crystal, system, method, remark, "Rice-Wang change in work of separation per solute atom, solute at its most stable site on either fracture surface (negative if embrittling) [eV]", change in work of separation per unit area (solute at its most stable site on either fracture surface) [J/m²]
W solute at the Σ9(221)[11̄0] STGB in fcc Cu, 0.77 nm² per solute atom, r²SCAN, only its sign was checked against measurements, -0.02, 0.00
Ta-doped Σ3(110) twist grain boundary in bcc molybdenum, 0.84 nm² per solute atom, r²SCAN, only its sign was checked against measurements, -0.04, -0.01